orthorhombic CaSO₄ (anhydrous calcium sulfate) (Pmn2₁) by r²SCAN → field gradient Vzz (Ca) 2.99 ×10²¹ V/m², field gradient's asymmetry (Ca) 0.06, quadrupole coupling size (Ca) 2.95 MHz, highest NQR line (Ca) 0.632 MHz, field gradient Vzz (S) -0.50 ×10²¹ V/m², field gradient's asymmetry (S) 0.65
tetragonal CmAsO₄ (I4₁/a) by r²SCAN → sizes of spin moments (with spin-orbit coupling, Cm) 6.33 μB
tetragonal Cs₃Ca₂I₂Cl₅ (I4/mmm) by r²SCAN+rVV10 shifted to the HSE06 gap → onset of direct absorption at 1 per μm 5.75 eV, calculated onset above band gap 0.14 eV, onset of direct absorption at 10 per μm 6.12 eV, direct absorption at 589 nm 0.00 per μm, efficiency of an ideal solar cell 0.5 μm thick by direct absorption 0.0 %
Na2PbPuSe4 (P2/m) by HSE → calculated band gap 0.65 eV
tetragonal TbNiSb₂ (P4/nmm) by r²SCAN → wavelength (dip in reflectance) 560 nm, reflectance (dip in reflectance) 41 %
tetragonal IrPd₄Pt₁₅ (P4/mmm) by r²SCAN → mean Bader basin volume (Ir) 14.8 Å³, mean Bader basin volume (Pd) 13.5 Å³, mean Bader basin volume (Pt) 15.6 Å³
Rb3ErY2S6 (C2/m) by r²SCAN+rVV10 → distance to the next valence band 0.00 eV
hexagonal MnNb₃S₆ (P6₃22) by r²SCAN → magnetic moment 0.43 μB/atom